crystal & space group & system & method & isotropic ¹³C hyperfine coupling a [MHz] & axial ¹³C hyperfine coupling b (A∥ = a + 2b) [MHz] & net spin on the atom (in its Voronoi cell) [electrons] \\
\hline
4H-silicon carbide & P6_3mc & Mg_Si-V_C associate, 4H polytype, charge +1, spin 1/2, on the hexagonal site of Si and the quasi-cubic site of C, about C1 symmetry, nucleus: C with 4 Si at 1.88 to 1.89 Å, 2.91 Å from the atom with the most spin, the 3rd highest in isotropic coupling's size of 3 such & DD-PBE0 on HSE06 geometries & 9.96 & 6.02 & 0.054 \\
C & Fd-3m & vacancy of C, charge +1, spin 1/2, about C2v symmetry, nucleus: C with 3 C at 1.48 to 1.50 Å, with the most spin, mean of 2 alike & PBEsol on HSE06 geometries & 132 & 43.5 & 0.403 \\